According to r2SCAN with spin-orbit coupling, Be2SeS in P-4m2 has a r²SCAN bandgap E_g with SOC of 2.87 eV.